Simulation summary

DFT (r2SCAN) predicts that ordered Ga₀.₄Al₀.₆P (Cm) (ε_[100] = -0.75%, uniaxial) has a first-shell Al bond distance (max.) of 2.367 Å and an average Poisson strain of 0.156 %.